Computed values

rev-vdW-DF2 predicts that Si-terminated IrSi(011) with one Si atom in the surface plane replaced by In (indexed with b < a < c) has an In height above the topmost atoms of the clean surface of 0.60 Å, a distance of In from the ideal lattice position of 0.61 Å, a distance from the indium atom to its nearest iridium neighbor of 2.71 Å, a distance from the indium atom to its nearest silicon neighbor of 2.91 Å, a Bader effective charge of In of 0.57 e and a greatest distance moved by a host atom of 0.22 Å. transition-state theory on optB88-vdW//r²SCAN+rVV10 predicts that bis(ethylcyclopentadienyl)ruthenium adsorbed on TiN(111) surface with 1 ML of NH at the lattice positions of the next N layer (0.93 nm² supercell) (remark: not checked against measurements) has an E<sub>a</sub>(molecular desorption, 250 °C) in the Arrhenius rate law of 1.09 eV, a log10(k<sub>des</sub>/s⁻¹) for molecular desorption at 150 °C of 4.5, a log10(k<sub>des</sub>/s⁻¹) for molecular desorption at 250 °C of 7.0, a log10(k<sub>des</sub>/s⁻¹) for molecular desorption at 350 °C of 8.7 and a log10(k<sub>des</sub>/s⁻¹) for molecular desorption at 450 °C of 9.9. rev-vdW-DF2 gives Co(NO)* on Co/Si-terminated CoSi(100) with Si* preadsorbed at 15.4 nm⁻² (surface cell area 1.17 nm²) (remark: this method missed its lab check on clean surfaces; the surface itself rearranges) an energy of formation from Co(s), NH<sub>3</sub>(g), H<sub>2</sub>O(g) and H<sub>2</sub>(g) of 1.14 eV and an adsorption energy relative to that on the clean surface (positive = destabilized) of -1.09 eV. r2SCAN gives C54 TiSi2(001) with one adsorbed H atom per cell (157 Å² surface cell, with a the shortest axis and c the longest) (remark: not checked against measurements; the bare face reconstructs in this cell) a fraction of reflected electrons with conserved in-plane wavevector of 0.67 and a probability of electron reflection into another band of 0.31. B3LYP-D4/C-PCM predicts that the second transition state in the aqueous cleavage of the Si-N bond of Si(NH2)3-NH2 (a cluster model of silicon nitride) by H3PO4 with H3O⁺ (3 further explicit waters, etchant at 1 mol/L, its parts already together, associative path; at this point: 4 H transfers) has a r(Si–N_leaving) of 1.795 Å and an imag. freq. (abs. value) of 978 cm-1. LC-ωPBE-D3(BJ)/SMD//B3LYP-D4 predicts that Zn-O bond cleavage in Zn(OH)(H<sub>2</sub>O)<sub>2</sub>-OIn(OH)<sub>2</sub>(H<sub>2</sub>O) (a cluster model for In, Ga, Zn or Sn oxides such as IGZO or ITO) by HF<sub>2</sub>⁻ in aqueous solution (explicit solvation by 3 further H2O, 1 mol dm⁻³ etchant, mechanism in which the metal first coordinates the new ligand) (remark: this method missed its lab check; includes the metal's uptake of water; the metal may hold too few waters; forms with a further bridge, which can be much lower, were left out) has a G<sub>rel</sub> of the product complex (25 °C, reference: infinitely separated reactants) of 1.4 kJ mol⁻¹. PBEsol gives GaN:As (wurtzite, 8.33% of anion sites substituted) (no external stress, supercell composition Ga<sub>48</sub>N<sub>44</sub>As<sub>4</sub>) (remark: not checked against measurements) a unit-cell edge length a of 3.247 Å and a c-axis lattice parameter of 5.290 Å. r²SCAN+rVV10 gives a C atom (bonded to 3 H and C) of intact adsorbed Si(nPr)Cl3 on amorphous Al<sub>2</sub>O<sub>3</sub> with 7.2 OH groups/nm² (θ = 0.90 nm⁻²) (remark: one small patch, and a learned potential made the glass; the surface is metastable, as it has a lower form; at best metastable, as a reacted form is lower; a bond of the surface opens) a length of the C–H bond of 1.09 Å, an internuclear distance of the carbon-carbon bond of 1.52 Å and a Δz above the uppermost heavy atom of the adsorbate-free surface of 2.4 Å.